Calculated properties

At the rev-vdW-DF2 level, the band of the N-H stretch of hydrogen-bonded NH2 bonded to Hf and Si (the higher in wavenumber of 2 such; one mode per cell) at the reacting site after the step N-HfCl(NH2)2* + NH3 → N-Hf(NH2)3* + HCl (earlier: HfCl4 binds at N-H and loses Cl as HCl, then NH3 replaces the grafted group's Cl with NH2, releasing HCl (twice)) on β-Si$_3$N$_4$(0001) with surface densities of 6.0 nm⁻² for NH$_2$ and 6.0 nm⁻² for NH (cell area 1.5 nm²) (remark: such values missed their lab check in r2SCAN+rVV10; the product may have lower forms) shows a harmonic wavenumber of 3240 cm⁻¹.
According to r²SCAN+rVV10, the band of the symmetric Ge-H stretch of GeH3 bonded to Ge (one mode per cell) at the reacting site after the step Ge2H6(g) → GeH3* + GeH3* (at the two atoms of one dimer (bare Si and bare Ge)) on otherwise H-covered Si(001)-2×1 (2.4 nm² cell) (remark: the product may have lower forms) has a harmonic wavenumber of 2120 cm⁻¹, an anharmonic frequency (Morse estimate) of 2042 cm⁻¹ and a harmonic frequency with H replaced by D of 1503 cm⁻¹.